Simulation summary

OH-terminated amorphous HfO₂ (6.7 OH nm⁻²), surface Hf atom (bonded to 7 O; 3.3 Å below the surface's top heavy atom; one of 2 alike) | HSE06 ΔSCF on r²SCAN+rVV10 geometries (remark: its lab check passed, but had no case like this; one small patch, and a learned potential made the glass; its calibration, in a metal, may not carry over; less sure for a transition metal in a compound) | Hf 4f7/2 ionization potential (IP, relative to vacuum, aligned to one experimental line) 20.72 eV
α-cristobalite SiO₂(101) slab with single (Q3) silanols at a coverage of 4.9 nm⁻², Hf atom (in C3H11HfO3Si; bonded to 3 O, and to 2 O of the surface) of the adsorbed product of the step Hf-O-H* + SiMe3(NMe2) → Hf-O-SiMe3* + HNMe2 (earlier: HfCl4 binds at O-H and loses Cl as HCl, then H2O replaces the grafted group's Cl with OH, releasing HCl (three times)), at a coverage of 0.61/nm² | r²SCAN ΔSCF on r²SCAN+rVV10 geometries (remark: its lab check passed, but had no case like this; its calibration, in a metal, may not carry over; the product may have lower forms; less sure for a transition metal in a compound) | EB(Hf 4f7/2) (adsorbate-free surface E_vac = 0, calibrated to one experimental line) 22.61 eV